Simulation summary

Crystal	Symmetry	Case	Functional	Remark	Result
PrNiO3	R-3c	-	DFT-r2SCAN	-	formation energy -2.4 eV/atom
Al2VF9	P-3m1	-	r2SCAN+U	the magnetic order is undecided	magnetization M 0.2 μB per atom
Ho3Fe2Ge4	#12	-	DFT-r2SCAN	-	formation energy -0.7 eV/atom
CaAu2Cd5	Immm	(103) surface	DFT-PBEsol	-	surface energy σ 0.7 J/m²
MnPd4(001)	#87	-	DFT-r2SCAN	-	WF 4.7 eV
Ca5V3O12	#62	-	DFT-r2SCAN	-	theoretical energy band gap 0.0 eV
RbH3P2O6	P-1	-	r2SCAN+rVV10	-	bulk elastic modulus 25 GPa
brownmillerite-type Ca2Al2O5	-	-	diffusion Monte Carlo on cohesion (with LDA's fixed nodes)	-	diffusion Monte Carlo cohesive energy 6.06 eV/atom
Pd3Te8	#148	-	the RPA on formation and cohesion (on r2SCAN's orbitals)	-	E_coh (RPA) 2.82 eV/atom; RPA formation energy -0.23 eV/atom
wurtzite-derived Zn3MoN4	-	-	DFT-r2SCAN	-	formation energy -0.4 eV/atom
Ti3ZnO	Cmcm	(130) surface	DFT-r2SCAN	-	WF 3.9 eV
Sc3Ni2Zn3(114)	#63	without spin polarization	DFT-r2SCAN	-	WF 3.9 eV